First-principles data

Mo₂Ta₃ (R3̄m), neutral Mo vacancy, 35-atom cell, Ta-rich / PET-OMat-S (machine-learned potential) / formation energy 3.0 eV
La4InCl5 (C2/m), neutral Cl vacancy (site 2 of 3), 30-atom cell, from the pure elements / TM (remark: doubtful: it includes the strain energy of another functional's geometry) / formation energy 4.5 eV
ordered Hf₀.₅Zr₀.₅TiAs (I4mm), neutral Hf vacancy, 30-atom cell, from the pure elements / PET-OMat-S (machine-learned potential) / formation energy 2.4 eV
CdGa2O4 (P-42m), neutral H interstitial, 28-atom cell, from the pure elements / rSCAN (remark: doubtful: it includes the strain energy of another functional's geometry) / formation energy 0.3 eV
YMg₆Ca₂ (P6/mmm), neutral Mg vacancy, 27-atom cell, from the pure elements / PBEsol / formation energy 1.1 eV
GaMn₄Ge₃ (R3), neutral Ge antisite on the Ga site, 32-atom cell, from the pure elements / LDA (remark: doubtful: it includes the strain energy of another functional's geometry) / formation energy -0.1 eV
K₂B₂Se₇ (P1̄), neutral Se antisite on the B site, 44-atom cell, from the pure elements / HSE06 (remark: doubtful: it includes the strain energy of another functional's geometry) / formation energy 2.7 eV
ordered In₀.₁₂₅Ga₀.₈₇₅Se₀.₅S₀.₅ (Pm), neutral interstitial Ga, 32-atom cell, from the pure elements / vdW-DF3-opt1 (remark: doubtful: it includes the strain energy of another functional's geometry) / formation energy 1.5 eV
Al8P6AsSb (Amm2), neutral H interstitial, 32-atom cell, from the pure elements / r2SCAN+SOC (remark: doubtful: it includes the strain energy of another functional's geometry) / formation energy 2.1 eV
CdS (P1), neutral Cd vacancy (site 6 of 6), 36-atom cell, Cd-rich / rev-vdW-DF2 (remark: doubtful: it includes the strain energy of another functional's geometry) / formation energy 3.7 eV
NbOsSb (F-43m), neutral Os interstitial, 24-atom cell, from the pure elements / SevenNet-0 (machine-learned potential) / formation energy 0.9 eV
Ni₃Mo (P6₃/mmc), neutral Ni vacancy, 24-atom cell, Ni-rich / HSE06 (remark: doubtful: it includes the strain energy of another functional's geometry) / formation energy 1.7 eV